Crystal & Symmetry & Functional & Result \\
\hline
intermetallic CoIr$_{4}$Ga$_{5}$ & P4/mmm & r2SCAN & average Bader charge of Co -0.21 e; average Bader charge of Ir -0.91 e; average Bader charge of Ga 0.77 e \\
intermetallic TbPtSn & P$\bar{6}$2m & r2SCAN & wavelength of the reflectance dip 460 nm; dip reflectivity R$_{dip}$ 40 % \\
ZrSi2O6 & C2/c & r2SCAN & compression modulus 100 GPa \\
RbFeSbF$_{6}$ & P1 & r²SCAN+U & site-projected magnetic moment of Fe 3.36 μ_B \\
TiTa2NbB4 & Pmm2 & r2SCAN & mean atomic volume 11.1 A^3/atom \\
barium bismuth indium bromide (BaBiInBr$_{6}$) & P$\bar{3}$1c & r²SCAN+rVV10 & E$_{f}$ -1.31 eV atom⁻¹ \\
cesium plutonium oxide (CsPu$_{2}$O$_{8}$) & P1 & r2SCAN & closest Pu–O contact distance 1.78 Å; closest Cs–O contact distance 3.09 Å \\
intermetallic Sm$_{3}$Ru & Pnma & r2SCAN & worst-axis ρ$_{0λ}$ 39.6 ×10⁻¹⁶ Ω m² \\